1. Ti diffusion along the Σ19 (331)[1-10] symmetric tilt grain boundary in fcc Al: PBEsol (remark: the same calculation in r2SCAN missed its lab check) substitutional Ti energy relative to the most stable Ti site there 0.00 eV, energy of the Ti_Al–v_Al pair above the most favourable Ti configuration there 0.48 eV, relative energy of the Ti interstitial or interstitialcy, referenced to the most stable Ti state there 0.35 eV